First-principles data

[r2SCAN on r2SCAN+rVV10 geometries] HfO₂(001) (monoclinic, clean surface), reacted SiCl4 (split into Cl3Si (on Hf and O) and Cl (on Hf)), 0.95 nm⁻² coverage (remark: the surface is metastable, as it has a lower form; includes a rearrangement of the slab; other products may be lower): ΔVL on adsorption with respect to the adsorbate-free substrate = -0.01 eV
[transition-state theory on r2SCAN+rVV10] amorphous SiO2 of ordinary density, built by bond switching, reaction Si-O + HBr → Si-Br + H-O of one molecule with one Si-O bond, at one 1.61 Å bond picked as typical, with the attacked Si bonded to 4 O, and the leaving O to 2 Si at an angle of 146° to the bond (remark: not checked against measurements; the glass is a bond-switching model; the attacked bond doesn't fully break; no tunnelling or back reaction): log₁₀(k0/s⁻¹) at 25 °C, with the zero-point term absorbed into the prefactor k0 = 12.3, decadic logarithm of the rate coefficient in s⁻¹ for a molecule in the site neighbouring the bond at 400 °C = 4.8, log10 of the reaction rate per bond in s⁻¹ at 400 °C, in equilibrium with the gas at 1 bar = -11.8, log₁₀(k0/s⁻¹) at 400 °C, with the zero-point term absorbed into the prefactor k0 = 12.3, decadic logarithm of the rate coefficient in s⁻¹ for a molecule in the site neighbouring the bond at 900 °C = 8.0, log10 of the reaction rate per bond in s⁻¹ at 900 °C, in equilibrium with the gas at 1 bar = -4.8